Simulation summary

compound, symmetry, case, theory, remark, result
Ir3RhP4S4, No. 146, -, PBEsol+DMFT, -, largest long-lived d-shell local moment in the paramagnetic state 0.034 μB; largest instantaneous d-shell moment m_inst 1.166 μB
ReAlB4, P6/mmm, -, rev-vdW-DF2, doubtful: it includes the strain energy of another functional's geometry, formation energy 0.07 eV atom⁻¹
ordered Mg0.5Zn0.5O, No. 65, biaxially strained by -0.5% in the (001) plane, PET-MAD-S 1.6 (machine-learned potential), -, E_strained − E_unstrained 0.242 meV per atom; average in-plane stress (σxx + σyy)/2 (tensile > 0) -0.639 GPa
In4SSeTe4, No. 6, -, rVV10, -, electronic density of states near the Fermi level (within about 0.2 eV) 0.234 states/eV per atom